ZrO2: monoclinic ZrO2 with 1 C and 1 Y added, and 1 Zr removed, in charge state −1, structure ac316b
functional: r²SCAN
energy from the start: -0.47 eV

ordered Ta<sub>2</sub>Se<sub>0.5</sub>S<sub>0.5</sub> (space group P4mm, tetragonal)
functional: rev-vdW-DF2
barrier to sliding: 12.15 meV/Å²

NiLaGe (space group P-6m2, hexagonal)
functional: r²SCAN
net moment: 0.00 μB/atom

double perovskite TaAlSr<sub>2</sub>O<sub>6</sub>
functional: HSE
calculated band gap: 5.23 eV

GaSb doped to 10^19.15 cm⁻³ with zinc, grown at 500 °C in 10^−1 bar of hydrogen with the anion chemical potential a fraction 0.7 of the way from the anion-poor to the anion-rich limit, and subsequently annealed at 400 °C
functional: VASP (PBEsol with hybrid band edges)
remark: in holes, at the solubility limit
log10 of the doping limit per cm³: 20.20

ScCaGe<sub>2</sub> (space group P2<sub>1</sub>/m, monoclinic)
functional: GGA-PBEsol
net moment: 0.00 μB/atom

+2%-strained Si(111) with a 1:1:1 mixed CH<sub>3</sub>/F/H termination
functional: GGA-PBEsol
grafting energy: -0.192 eV per site

Cs2PtF6 (space group P-3m1)
functional: PBE0
calculated band gap: 5.87 eV